First-principles data

LAK run on scandium oxyiodide (ScOI) (C2/m, no. 12), 2D form, 1-layer finished: computed smallest direct gap = 2.631 eV
HSE06 run on CaRu2BSi2 (P4/mmm, no. 123) finished: computed band gap = 0.00 eV
r²SCAN run on ZrNb2C3 (Immm, no. 71), (010) slab, 9.0-Å-thick slab finished: density of states within about 0.2 eV of the Fermi level = 0.229 states/eV per atom
r²SCAN run on Zr3Cr2N5 (C2/m), (100) surface, 8.8 Å film finished: density of states within about 0.2 eV of the Fermi level = 0.103 states/eV per atom, spin polarisation near the Fermi level = -97.06 %, largest spin moment on one atom = 3.145 μB